Compound	Space group	Case	Theory	Remark	Result
cubic germanium	#227	Ti substituting for Ge at an undissociated screw dislocation, Burgers vector 1/2⟨110⟩, line along ⟨110⟩, core structure: glide set, reconstructed with a double period, one defect per 16.1 Å of line	HSE06 on r2SCAN geometries	the same calculation in r2SCAN missed its lab check in Si; the clean core has a lower form, which was corrected for; an electronic state is unsure	binding energy to the dislocation (positive if they attract, Fermi level 0.17 eV above the valence band) 1.19 eV; binding energy to the dislocation (positive if they attract, Fermi level 0.42 eV above the valence band) 1.39 eV
alpha-aluminum(III) oxide	#167	Ge-vacancy pair (Ge_Al–V_O), net spin 1 μB at charge 0 and 0 μB at charge -1	DD-r2SCAN	such values missed their lab check	emission width at 0 K (electron capture at charge 0) 0.69 eV; emission width at 0 K (hole capture at charge -1) 0.69 eV
HBr adsorption complex on clean Ru(10-10)	-	coverage 1.09 per nm², intact	r2SCAN+rVV10	at best metastable, as a reacted form is lower in r2SCAN+rVV10	deformation energy of the surface 0.02 eV; deformation energy of the adsorbate 0.01 eV; interaction energy of the deformed adsorbate and surface -0.85 eV; nonlocal dispersion term of the adsorption energy -0.25 eV; zero-point energy change on adsorption 0.03 eV; highest harmonic wavenumber of the adsorbate 2275 cm-1
GaAl3P4	P-43m	Re on Ga's site, an ordered alloy	HSE06	-	distance from the Re atom to its nearest neighbour, P (charge +2) 2.30 Å; displacement of the Re atom from the lattice site (charge +2) 0.02 Å; distance from the Re atom to its nearest neighbour, P (charge +1) 2.31 Å; displacement of the Re atom from the lattice site (charge +1) 0.01 Å; distance from the Re atom to its nearest neighbour, P (charge 0) 2.31 Å; displacement of the Re atom from the lattice site (charge 0) 0.01 Å
surface reaction HCOOH_ads → CHOH_ads + O_ads on Ir(111) with 7.8 × 10¹⁴ cm⁻² of preadsorbed Cl	-	1.03 nm² cell	r2SCAN+rVV10//rev-vdW-DF2	the same calculation in rev-vdW-DF2 missed its lab check on clean surfaces' barriers; the layer rearranges into a higher form than its reference, and a lower one may exist; the search may have missed a lower arrangement of the layer	activation barrier from the adsorbed reactant 1.60 eV; reverse activation barrier from the separately adsorbed products 1.00 eV; energy of the transition state relative to the gas-phase reactant 1.25 eV
α-quartz germanium(IV) oxide	-	Si-Si pair (Si_Ge–Si_Ge), charge 0, C1 symmetry, local vibrational mode: the 5th highest of 16	r2SCAN	its lab check passed, but had no case like this; may lie within the host's longitudinal optical band	harmonic wavenumber 1019 cm-1; harmonic wavenumber (³⁰Si in place of ²⁸Si at both of the defect's Si) 1013 cm-1
cubic ruthenium monosilicide	#221	in biaxial tension in (111), equal strains in the plane, free along its normal	RPBE	not checked against measurements; in r2SCAN an instability sets in before the peak	ideal biaxial strength (first peak of the true stress) 32.4 GPa; engineering biaxial strain at the peak stress 20 %
hydroxylated m-ZrO₂(-111) at a bridging OH coverage of 4.5 nm⁻²	-	surface O atom (bonded to 3 Zr, and to Hf of the adsorbate; 0.6 Å below the adsorbate-free surface's top heavy atom) beside intact adsorbed HfBr4, coverage 0.75 per nm²	r2SCAN on r2SCAN+rVV10 geometries	a bond of the surface opens	Bader charge of O (ground state) -1.37 e; Bader charge of O (with the core hole, counting its charge) -0.84 e
non-polar Pbcn phase of HfO₂ with 3.12% of the cations replaced by Ba and 3.12% by W	-	stress-free, one quasi-random Hf30BaWO64 cell	PBEsol	not checked against measurements	shortest edge of the pseudocubic cell 4.924 Å; middle edge of the pseudocubic cell 5.210 Å; longest edge of the pseudocubic cell 5.715 Å
Al(100) without adsorbates	-	one impact of a neutral 50 eV Ar atom, incident along the normal, aimed at a point 0.1 Å from the highest Al atom, on a line that passes 0.10 Å from Al at the top and 1.90 Å from Al 2.1 Å below the top, slab at 0 K, depths below the host's highest atom, negative above it	r2SCAN molecular dynamics	the slab is thin for this impact; one trajectory, not a mean	depth of the projectile (at 0.8 fs) -3.87 Å; depth of the projectile (at 5 fs) -3.22 Å; depth of the projectile (at 9.2 fs) -2.57 Å; depth of the projectile (at 13.4 fs) -1.92 Å; depth of the projectile (at 18 fs) -1.28 Å; depth of the projectile (at 19.1 fs) -1.16 Å
gaseous In(O)Me	-	name: methyloxoindium	binary-encounter-Bethe (BEB) theory on G0W0 levels//ωB97X-D3(BJ)	not checked against measurements	total electron-impact ionization cross section at 70 eV 9.72 Å²; total electron-impact ionization cross section at 100 eV 9.64 Å²; total electron-impact ionization cross section at 200 eV 8.01 Å²; total electron-impact ionization cross section at 500 eV 4.94 Å²; total electron-impact ionization cross section at 1000 eV 3.07 Å²
gas-phase reaction of Sn(N(CH₃)₂)4 with Si₂H₆ to form Sn(N(CH₃)₂)3(SiH₃) and SiH₃N(CH₃)₂	-	-	ωB97X-D3(BJ)	-	reaction entropy at 298 K and 1 bar 35.6 J/(mol K); zero-point contribution to the reaction enthalpy 2.8 kJ/mol
NiCp(NO) adsorbed on Al/Ni-terminated NiAl(110) precovered with 12.8 Al per nm²	-	0.94 nm² cell	r2SCAN+rVV10//rev-vdW-DF2	the same calculation in rev-vdW-DF2 missed its lab check on clean surfaces; the surface itself rearranges; it binds differently on the clean surface	change in adsorption energy from the clean surface (positive if weaker) -0.94 eV
silicon (110) terminated by hydrogen on each top silicon atom, then given 6.4 more hydrogen atoms per nm²	-	recoil ejection of H from the surface, kick along the outward normal to the H atom, which has 1 H-Si bond to the surface and is outermost, 1.25 nm² cell at 0 K	r2SCAN	this method missed its lab check on differences between elements' cohesive energies	frozen-atom removal energy (to take neutral H far away with every atom frozen) 3.82 eV
reaction H₂O + Ge(GeH₃)₂(OGeH₃)₂ → GeH₄ + Ge(OH)(GeH₃)(OGeH₃)₂ in aqueous solution	-	undissociated molecules at 1 mol/L in pure water, no explicit solvent	ωB97M-V/C-PCM//B3LYP-D4	checked against only a few measurements	Gibbs energy of reaction at 25 °C -25.5 kJ/mol
(0001)-oriented β-Si₃N₄ with 6.0 NH₂ and 6.0 NH surface species per nm²	-	band of the rock of NH2 bonded to Hf and Si (mixed with the twist of NH2 bonded to Hf and Si; one mode per cell) at the reacting site before the step N-HfCl3* + N2H4 → N-HfCl2(NHNH2)* + HCl (earlier: HfCl4 binds at N-H and loses Cl as HCl), 1.5 nm² cell	r2SCAN+rVV10	not checked against measurements; less sure, as it couples to atoms that were held	infrared intensity (per cell, field normal to the surface) 0.4 km/mol
added Ca atom in a-SiCN:H (H content 21 at.%)	-	mean over cells' lowest sites	r2SCAN+rVV10 on r2SCAN geometries	not checked against measurements; the glass is a bond-switching model; the guest binds to a flaw of the glass in some cells; a charge between them is left out, as it didn't stay on the guest	transition level above valence band (+2/0) 0.76 eV
amorphous Ga2O3	-	O atom (neighbours Ga at 1.87 Å (which has 4 O), Ga at 1.88 Å (5 O), Ga at 1.99 Å (4 O); 2.6 Å from the defect) at an O vacancy holding one H (charge 0; as H on metal; the missing O was bonded to 3 Ga; nearest metals Ga at 1.5 Å, Ga at 1.7 Å, Ga at 2.7 Å, Ga at 2.8 Å and Ga at 3.4 Å)	r2SCAN	a learned potential made the glass; this form is never the stable one in HSE06	net s spin on the atom (in its PAW sphere) 0.008 electrons; net p spin on the atom (in its PAW sphere) 0.038 electrons
Zn/Hf co-substituted wurtzite GaN with cation-site fractions of 8.33% Zn and 8.33% Hf	-	(0001) film at +2% biaxial strain, one quasi-random Ga40Zn4Hf4N48 cell, single domain	r2SCAN	not checked against measurements	piezoelectric constant e33 1.45 C/m²; piezoelectric constant e31 -0.28 C/m²; piezoelectric constant e15 -0.15 C/m²; piezoelectric constant e31,f of a clamped film -0.75 C/m²
gaseous BMe(OMe)2	-	name: dimethoxy(methyl)borane	binary-encounter-Bethe (BEB) theory on G0W0 levels//ωB97X-D3(BJ)	not checked against measurements	electron energy at the peak of the ionization cross section 80 eV
aqueous-phase water attack that breaks the Si-O bond of the Si oxynitride model cluster Si(OH)₃-OSi(NH₂)₃	-	3 further explicit waters, in pure water, associative path	PBE0-D3(BJ)/SMD//B3LYP-D4	this method missed its lab check	Gibbs energy of the reactant complex relative to the separated reactants (25 °C) -7.8 kJ/mol; Gibbs energy of the first intermediate relative to the separated reactants (adduct, 25 °C) 54.1 kJ/mol; Gibbs energy of the second transition state relative to the separated reactants (2 H transfers, 25 °C) 67.4 kJ/mol; Gibbs energy of the second intermediate relative to the separated reactants (adduct, 25 °C) 36.9 kJ/mol; Gibbs energy of the third transition state relative to the separated reactants (Si-O breaks, 25 °C) 52.1 kJ/mol; Gibbs energy of the product complex relative to the separated reactants (25 °C) 7.0 kJ/mol
amorphous InGaO_x (In/Ga = 2/1)	-	Ga atom (bonded to 4 O; 4.00 Å from the defect) at interstitial H (charge -1; as H on metal; nearest metals In at 1.7 Å, In at 2.7 Å, In at 2.9 Å, In at 3.3 Å and In at 3.4 Å)	r2SCAN	not checked against measurements; a learned potential made the glass; usually not the lowest form at this charge; includes a lasting rearrangement of the glass; without the cell's charged background, about 0.2 eV higher per unit of positive charge; with the core hole its sign may differ	initial-state Ga 1s binding-energy shift (relative to its element's mean in the defect-free film) -0.14 eV; initial-state Ga 1s binding-energy shift (relative to the same atom without the defect) -0.16 eV
C-type yttrium sesquioxide	-	Co replacing Y (Co_Y), in its lowest form at each charge	DD-r2SCAN	the supercell may bias an open shell's anisotropy; not checked against measurements	lowest principal value of the elastic dipole (positive if it expands the crystal) (charge -2, Fermi level at the valence band top) 0.7 eV; middle principal value of the elastic dipole (positive if it expands the crystal) (charge -2, Fermi level at the valence band top) 2.6 eV; highest principal value of the elastic dipole (positive if it expands the crystal) (charge -2, Fermi level at the valence band top) 7.4 eV
OH-terminated amorphous SiO₂ (4.1 OH nm⁻²)	-	band of the O-H stretch of hydrogen-bonded OH bonded to Si (the lower in wavenumber of 2 such; one mode per cell) at the reacting site before the step O-H* + SiMe3(OEt) → O-SiMe2(OEt)* + CH4, 1.5 nm² cell	rev-vdW-DF2	such values missed their lab check in r2SCAN+rVV10; one small patch, and a learned potential made the glass	harmonic wavenumber 3288 cm-1